Within r2SCAN + one-dimensional multiphonon theory with HSE06 coupling, Fe_Ga-Zn_Ga in GaN (gallium nitride) (net spin 4 μB at charge 0 and 5 μB at charge -1, in a metastable form at charge 0) (remark: other routes probably dominate; such values missed their lab check badly, and real capture can be far faster) is found to have a direct multiphonon capture cross-section at 300 K (electron capture at charge 0) of 2e-22 cm².
As substituting for Si complexed with vanadium substituting for Si in 4H-silicon carbide (space group P6_3mc) (on the hexagonal site of Si and the quasi-cubic site of Si, net spin 1 μB at charge +1 and 2 μB at charge 0) was studied in HISS + one-dimensional multiphonon theory with HSE06 coupling (remark: from an extrapolated curve; other routes probably dominate; such values missed their lab check badly, and real capture can be far faster), where its direct multiphonon capture cross-section at 300 K (hole capture at charge 0) equals 2.3e-20 cm².